HISS gives Mg2HgZnS4 in P3m1 a calculated electronic band gap of 2.61 eV.
MS-PBEl gives V₄WRu in Cmmm an electronic DOS in a window of about ±0.2 eV centered on the Fermi energy of 0.494 states/eV per atom.
PET-OMAD-S (machine-learned potential) predicts that PbSn₃Te₃Se in Amm2 has a lowest q = 0 optical phonon frequency ν_opt (minus sign if imaginary) of -37.09 1/cm.
HSE predicts that CoPdPt₂Ni₄Ge₂Si₂ in I4mm has a bulk modulus B_0 of 211 GPa.